Simulation summary

Q: What does DFT-PBEsol give for a (100)-oriented film of Mg2TaN3 (approximately 10 Å in thickness, {11-20}-oriented in the parent hexagonal frame, cadmium in place of the outermost magnesium)?
A: The mean nearest-neighbour distance is 1.986 angstrom, the thickness excluding van der Waals radii is 8.477 angstrom and the substituent–host nearest-neighbor distance in the film is 2.150 angstrom.